Computed values

According to HSE06 on r2SCAN geometries, an O atom (bonded to 1 In and 3 Zn; 3.90 Å from the defect) at an O vacancy (charge +2; the missing O was bonded to 4 Zn; nearest metals Zn at 1.9 Å, Zn at 2.3 Å, Zn at 2.3 Å, Zn at 2.6 Å and Zn at 3.1 Å) in amorphous In-Zn-O with In:Zn = 1:5 (remark: such values missed their lab check; a learned potential made the glass; the sign means little, as η is near 1) has a quadrupole coupling C_Q of ¹⁷O of 2.04 MHz. At the ωB97X-D3(BJ) level, gaseous WHF2 (name: difluorohydridotungsten) (remark: a ground state's spin is unsure) shows a Hirshfeld charge on the W atom of 0.57 e, a Hirshfeld charge on the H atom of -0.11 e, a Hirshfeld charge on each F atom of -0.23 e, a Hirshfeld spin population on the W atom of 2.80, a Hirshfeld spin population on the H atom of 0.02 and a Hirshfeld spin population on each F atom of 0.09. According to LC-ωPBE-D3(BJ)/SMD//B3LYP-D4, the aqueous cleavage of the Si-O bond of Si(CH(CH3)2)(OH)2-OSiH3 (a cluster model of a low-k film or a silane's monolayer) by acid hydrolysis with H3O⁺ (associative attack at 1 molar etchant, with 3 more water molecules included explicitly) (remark: this method missed its lab check; probably too high, as the hydronium must stay beside the bond) has a Gibbs energy of the reactant complex relative to the separated reactants (25 °C) of 34.5 kJ/mol, a Gibbs energy of the intermediate relative to the separated reactants (adduct, 25 °C) of 97.0 kJ/mol and a Gibbs energy of the product complex relative to the separated reactants (25 °C) of 50.2 kJ/mol. At the DFT-r2SCAN level, a Zn atom (bonded to 5 O; 3.86 Å from the defect) at an O vacancy (charge 0; the missing O was bonded to 1 In and 2 Ga; nearest metals Ga at 1.9 Å, In at 2.2 Å, Ga at 3.0 Å, In at 3.0 Å and Zn at 3.5 Å) in a-InGaZnO4 (remark: not checked against measurements; a learned potential made the glass; includes a lasting rearrangement of the glass; with the core hole its sign may differ) shows an initial-state Zn 1s binding-energy shift (relative to its element's mean in the defect-free film) of 0.08 eV and an initial-state Zn 1s binding-energy shift (relative to the same atom without the defect) of 0.11 eV. According to ωB97M-V//ωB97X-D3(BJ), gaseous SiCl (name: chlorosilylidyne radical) has an adiabatic ionization energy of 7.12 eV and an adiabatic electron affinity of 1.11 eV. At the DFT-r2SCAN level, TiN (Fm-3m, cubic) (under uniaxial strain perpendicular to (100), in-plane lattice parameters fixed) (remark: past the first instability in r2SCAN) shows an in-plane normal stress (along [010], at the highest stress, positive in tension) of 15.2 GPa, an in-plane normal stress (perpendicular to [010] in the plane, at the highest stress, positive in tension) of 15.2 GPa, a shortest Ti-N distance (among the unstrained crystal's neighbours, at the highest stress) of 2.12 Å and a longest Ti-N distance (among the unstrained crystal's neighbours, at the highest stress) of 2.43 Å. At the B3LYP-D4/C-PCM level, the aqueous cleavage of the Ge-Ge bond of Ge(GeH3)(SiH3)(OH)-GeH3 (a cluster model of SiGe) by HF (3 further explicit waters, etchant at 1 mol/L, direct path with no adduct) (remark: this method missed its lab check; ωB97M-V's barriers for Ge and SiGe are far above those from measured etch rates) shows a Gibbs energy rise at 25 °C (between the two points that set ωB97M-V's barrier) of 137.6 kJ/mol. At the RPBE//rev-vdW-DF2 level, the formation of Mo(CO)3* and N* from MoN(CO)3* on the Mo/N-terminated β-Mo2N(001) slab shows an activation barrier from the adsorbed reactant of 0.40 eV. According to optB88-vdW//r2SCAN+rVV10, the reaction O-H* + MoOCl4 → O-MoOCl3* + HCl at a full inhibitor layer of aniline (bound by aniline + OH* → C6H6N* + H2O; 4.5 per nm²) on a-Al2O3 with a surface OH coverage of 7.2 per nm² (1.11 nm² supercell) (remark: not checked against measurements; one patch of a glass that a learned potential made; the slab has a lower form) has a reaction energy (from the separated reactants to the separated products) of 1.97 eV. According to r2SCAN+rVV10, the perovskite compound SrTiO3 (fully strained epitaxial (001) film on SrRuO3, monoclinic Cc phase) (remark: not checked against measurements; its symmetry isn't settled) has an effective coordination number of Ti of 5.9, a largest displacement of Ti from its ideal site of 0.07 Å and a largest displacement of O from its ideal site of 0.13 Å. At the HSE06 ΔSCF on r2SCAN+rVV10 geometries level, a surface Si atom (bonded to 2 O and C, and to C of the adsorbate; 1.8 Å below the adsorbate-free surface's top heavy atom) beside reacted GaMe3 (split into C2H6Ga (on O) and CH3 (on Si)) on amorphous SiO2 with 4.1 Si-CH3 groups/nm² (surface coverage 0.69 nm⁻²) (remark: its lab check passed, but had no case like this; one small patch, and a learned potential made the glass; other products may be lower) shows a core-level Si 2p3/2 binding energy (from the vacuum level of the adsorbate-free surface, calibrated to one measured line) of 106.85 eV and a core-level Si 2p3/2 binding-energy shift (relative to the substrate's own line) of -1.26 eV. According to r2SCAN+rVV10, an isolated slab with 5 metal-atom layers built from bulk P42/nmc HfO2 in the (101) orientation (Miller indices referred to a 3.6 × 3.6 × 5.2 Å cell, 4 HF adsorbed per 45 Å² surface cell on each side) (remark: not checked against measurements; it may have no barrier to the lower form; sensitive to the arrangement of H; only metastable) has a change from the bulk in the spacing between cation layers 1 and 2 (counted from the face with the higher vacuum level) of 1.7 %, a change from the bulk in the spacing between cation layers 2 and 3 (counted from the face with the higher vacuum level) of 0.9 %, a change from the bulk in the spacing between cation layers 3 and 4 (counted from the face with the higher vacuum level) of 1.0 % and a change from the bulk in the spacing between cation layers 4 and 5 (counted from the face with the higher vacuum level) of 1.7 %. At the HSE06 on r2SCAN geometries level, an O atom (bonded to 3 In and 1 Ga; 2.77 Å from the defect) at an O vacancy (charge 0; the missing O was bonded to 4 In; nearest metals In at 1.8 Å, In at 2.2 Å, In at 2.3 Å, In at 2.4 Å and Ga at 3.6 Å) in amorphous In-Ga-O with In:Ga = 3:1 (remark: such values missed their lab check; a learned potential made the glass) shows a quadrupole coupling C_Q of ¹⁷O of -3.25 MHz. According to DFT-HSE06, a complex of As incorporated on the N sublattice and As incorporated on the N sublattice (As_N–As_N) in hexagonal GaN (lowest-energy structure taken separately for each charge) (remark: not checked against measurements) has a lowest principal value of the elastic dipole (positive if it expands the crystal) (charge +2, Fermi level at the valence band top) of 24.2 eV, a middle principal value of the elastic dipole (positive if it expands the crystal) (charge +2, Fermi level at the valence band top) of 47.0 eV and a highest principal value of the elastic dipole (positive if it expands the crystal) (charge +2, Fermi level at the valence band top) of 49.8 eV. At the r2SCAN-D4//ωB97X-D3(BJ) level, the I-loss channel forming AlBr2⁻ in DEA to gaseous AlBr2I (remark: not checked against measurements) shows a thermochemical threshold energy at 0 K of 1.07 eV. At the DFT-r2SCAN level, a Zn atom (bonded to 4 O; 3.92 Å from the defect) at an O vacancy (charge +2; the missing O was bonded to 3 In and 1 Ga; nearest metals Ga at 2.1 Å, In at 2.5 Å, In at 2.5 Å, In at 2.7 Å and In at 3.3 Å) in amorphous In-Ga-Zn oxide (In:Ga:Zn = 3:1:1) (remark: such values missed their lab check; a learned potential made the glass) shows a quadrupole coupling C_Q of ⁶⁷Zn of -34.6 MHz and a field-gradient asymmetry η of 0.36.